Simulation summary

Within r²SCAN, interstitial F next to interstitial H in monoclinic ZrO2 in P21/c (charge 0, C1 symmetry, atom: the defect's H, with 1 O and 1 Zr as neighbours) (remark: the structure may be metastable in r2SCAN) is found to have an O–H–Zr bond angle of 66 deg, a H···O distance to the nearest acceptor that the O–H bond points toward of 1.86 Å, an O···O distance to the nearest acceptor that the O–H bond points toward of 2.51 Å and an O-H···O angle to the nearest acceptor that the O-H bond points toward of 122 deg.